Calculated properties

Task: estimate the CCSD(T)//ωB97X-D3(BJ) result for the gas-phase conversion of SiH2I2 to SiHI2OC(CH3)(O) via protonolysis by CH3C(O)OH with release of H2 (remark: the same calculation in ωB97M-V missed its lab check on activation energies; its basis overbinds saddles with such heavy atoms, so the barrier is probably too low).
Answer: activation enthalpy at 298 K (from separated reactants, singlet path) 78.6 kJ/mol